Calculated properties

amorphous Se₀.₅₁Ge₀.₃₄Te₀.₁₅ | r2SCAN meta-GGA (remark: a learned potential made the glass) | static dielectric constant: 13.399
amorphous Zr₀.₇₇Y₀.₂₃O₁.₈₉ | r²SCAN+rVV10 (remark: a learned potential made the glass; this method failed its lab check; its conductivities tend to be low) | κAF(300 K): 0.988 W/mK | thermal diffusivity at room temperature: 0.403 mm²/s